Calculated properties

We ran hybrid DFT (HSE06) on Hf4Cr2ZnCd [Pmmm] (periodic 1/1 multilayer) and found that its computed band gap is 0.00 eV. We ran hybrid DFT (HSE06) on CoIn2 [P4/mmm] and found that its computed band gap is 0.00 eV. We ran r2SCAN+rVV10 on Cu5Al [P-62m] and found that its computed band gap is 0.00 eV. We ran DFT (LDA) on a sheet of SnAt2 (two layers, turned 180°, At over At) and found that its computed band gap is 1.26 eV. When ordered InSe0.5S0.5 [P4/mmm] (periodic 3/3 multilayer) is calculated with SG4, the computed band gap is 0.00 eV. When MoSi2-type Cr2Al is calculated with hybrid DFT (HSE06), the computed band gap is 0.00 eV. We ran DFT (r2SCAN) on BaAuSn [Pnma] and found that its computed band gap is 0.00 eV. When SnPbSb2O4ICl [Amm2] (periodic 1/1 multilayer) is calculated with DFT (LDA), the computed band gap is 1.66 eV. We ran PBEsol+D3 on PTeS2 [P1] and found that its computed band gap is 1.00 eV. When V3Mo3Sn2 [R32] (periodic 1/1 multilayer) is calculated with HSEsol, the computed band gap is 0.00 eV. We ran DFT (PBEsol) on CdTiAlGa [Pmmm] (periodic 1/1 multilayer) and found that its computed band gap is 0.00 eV. We ran AM05 on Pb3SnSe4 [C2/m] and found that its computed band gap is 0.17 eV.